{"compound": "a single W adatom on Mo(110) with Cu in a quarter of its top layer", "method": "r2SCAN+rVV10", "remark": "the added element's arrangement is assumed", "dTS(ad–Mo), shortest, lowest-barrier hop [Å]": 2.27, "height h at the TS of the most favorable hop, above the top atom of the clean surface [Å]": 1.72, "Bader charge in the transition state (TS) of the easiest hop [e]": -0.06, "size of the adatom's Hirshfeld spin moment at the activated state of the easiest hop [Bohr magnetons]": 0.00}